Simulation summary

According to PET-MAD, by classical dynamics, Sc6(CN2)3N4 [C2/m] (temperature: 1600) has a mean linear thermal expansion from 300 K to 1600 K in dynamics under a universal potential of 11.1 10⁻⁶/K. At the PET-MAD, by classical dynamics level, PbZrO4 [P2/c] (temperature: 1600) shows a mean linear thermal expansion from 300 K to 1600 K in dynamics under a universal potential of 5.0 10⁻⁶/K. At the PET-MAD, by classical dynamics level, Os2B3 [P63/mmc] (temperature: 1600) shows a mean linear thermal expansion from 300 K to 1600 K in dynamics under a universal potential of 6.8 10⁻⁶/K.